Calculated properties

Task: estimate the HSE result for tetragonal Au₂BaO₄ in No. 88.
Answer: calculated band gap 3.1 eV

Task: estimate the r²SCAN result for the (010) face of orthorhombic NiScEr in No. 62 (no spin).
Answer: work function 3.3 eV

Q: What does r2SCAN+rVV10 give for rhombohedral ThZnN₂ in No. 166?
A: The volume is 15 Å³ per atom.

Q: What does r²SCAN give for orthorhombic Sc₂SiS in No. 63?
A: The bulk modulus is 104 GPa.

Q: What does r²SCAN give for tetragonal Sn₄Cu₄Ti₃ in No. 121?
A: The electronic permittivity by r2SCAN is 33.39.

Q: What does RPBE give for the (112) face of tetragonal AlPt₂Li in No. 139?
A: The adsorption energy of O by RPBE is 0.13 eV, the adsorption energy of CO by RPBE is -1.32 eV and the adsorption energy of O less that of CO by RPBE is 1.44 eV.

Task: estimate the r2SCAN+rVV10 result for trigonal Sr₁₂Tl₆NaCsO₁₆ in No. 156.
Answer: formation energy -2.3 eV per atom

Task: estimate the r2SCAN+rVV10 result for hexagonal TaNCl₂ in No. 176.
Answer: density 4.67 g/cm³, energy above competing phases 74 meV/atom and cohesive energy 5.38 eV/atom

Q: What does r²SCAN give for Ti3CuSi3 in Cmcm?
A: The shear modulus is 102 GPa and the Young's modulus is 252 GPa.

Task: estimate the r²SCAN result for Zr4Co2As5 in P-3m1.
Answer: bulk modulus 130 GPa

Q: What does r²SCAN give for Sc8Hf7WN16 in R-3m?
A: The volume is 11 Å³ per atom.

Task: estimate the r²SCAN result for Nb8W5Ir3 in Pmmm.
Answer: shear modulus 122 GPa and Young's modulus 316 GPa

Task: estimate the r2SCAN+U+rVV10 result for tetragonal CuN₂O₆ in No. 92.
Answer: calculated least direct gap 2.78 eV

Q: What does HSE give for orthorhombic Ge₃I₄Br₂ in No. 43?
A: The calculated least direct gap is 2.88 eV.

Task: estimate the r2SCAN+rVV10 result for the (001) face of orthorhombic KAs in No. 19.
Answer: surface energy 0.3 J/m²

Task: estimate the r²SCAN result for the (331) face of cubic GaRu₂Sc in No. 225.
Answer: surface energy 1.9 J/m²

Task: estimate the r2SCAN, with faces that a learned potential relaxed and DFT didn't result for trigonal Ni₇Co₁₂Li₂ in No. 156.
Answer: formation energy of a 5 nm particle, from slabs that a learned potential relaxed and DFT didn't 0.180 eV per atom

Task: estimate the r²SCAN result for BaCoSi3O9 in P-6c2.
Answer: formation energy -2.6 eV per atom

Task: estimate the GGA-PBEsol result for hexagonal PtMo₃Ta₄C₂N₄ in No. 187.
Answer: bulk modulus 341 GPa

Task: estimate the r²SCAN result for ScAlSe3 in Pnma.
Answer: density 3.89 g/cm³, energy above competing phases -18 meV/atom and cohesive energy 4.55 eV/atom

Task: estimate the r²SCAN result for Lu2Zr11C12 in P-1.
Answer: bulk modulus 197 GPa

Task: estimate the r²SCAN result for La5Tl2 in Pnma.
Answer: formation energy -0.4 eV per atom

Task: estimate the r²SCAN result for tetragonal CoW₂Ge in No. 129.
Answer: magnetic moment 0.0 μB per atom

Task: estimate the the study of a defect in HSE06 (with r2SCAN+rVV10's lattice and size correction) result for the point defect Hᵢ in monoclinic InSe.
Answer: defect's donor level by HSE06, below the conduction-band bottom 0.48 eV, defect's acceptor level by HSE06, above the valence-band top 1.18 eV, defect's deepest level by HSE06, from the nearer band edge 0.48 eV and formation energy of interstitial H⁺ at the valence-band top, from H2 gas, by HSE06 0.93 eV